Task: estimate the PBE0-D3(BJ) result for the gas-phase reaction SiCl3OC(CH3)(CHC(CH3)(O)) → CH3C(O)CHCCH2 + SiCl3OH.
Answer: transition-state imaginary frequency, given as a positive number 1193 cm^-1, C-H separation at the saddle point for the dissociating bond 1.223 angstrom, C-O separation at the saddle point for the dissociating bond 2.242 angstrom and r(O···H) of the newly forming bond in the transition structure 1.469 angstrom

Q: What does HSE06 give for an Al dopant on a Si site adjacent to a H interstitial (Al(Si)–Hᵢ) in sinoite (disilicon dinitride oxide) (charge +1, spin 1/2, about C1 symmetry, nucleus: O with 2 Si at 1.61 to 1.65 Å, 2.68 Å from the atom with the most spin)?
A: The smallest-magnitude principal value of the ¹⁷O hyperfine tensor is 4.34 MHz, the ¹⁷O principal hyperfine coupling constant (middle by magnitude) is 4.47 MHz, the oxygen-17 hyperfine interaction tensor eigenvalue farthest from zero is -9.50 MHz and the core contribution to the ¹⁷O Fermi contact term is 3.71 MHz.